[DFT (r2SCAN)] Mg2La2Ag2SiGe3 (space group C2): mean distance from Si to its 5 nearest neighbours = 2.603 Å, mean distance from Ge to its 5 nearest neighbours = 2.660 Å